First-principles data

Q: What does r2SCAN give for La3CdO4 (space group Pm-3m, No. 221)?
A: The formation energy is -2.6 eV atom⁻¹.

Task: estimate the HSE06+D3(BJ) result for MgSnS3 (space group R-3, No. 148).
Answer: theoretical lowest direct bandgap 2.583 eV

Q: What does TM give for MoP2 (space group Cmc2_1, No. 36) (+1.5% strain applied along the [100] axis)?
A: The electronic DOS in a window of about ±0.2 eV centered on the Fermi energy is 0.182 states/eV per atom.

Task: estimate the M11-L result for A15 Mo3Si (space group Pm-3n) (-1.5% uniaxial strain along [001]) (remark: doubtful).
Answer: electronic DOS in a window of about ±0.2 eV centered on the Fermi energy 0.448 states/eV per atom